Simulation summary

According to r2SCAN on r2SCAN+rVV10 geometries, a surface Mo atom (bonded to 10 Mo, and to N of the adsorbate; 0.1 Å above the adsorbate-free surface's top heavy atom) beside intact adsorbed NEt3 on bare Mo(110) (coverage 0.89 per nm²) has a Bader charge on Mo in the ground state of 0.16 e and a Bader charge on core-ionised Mo, counting the hole's positive charge of -0.27 e.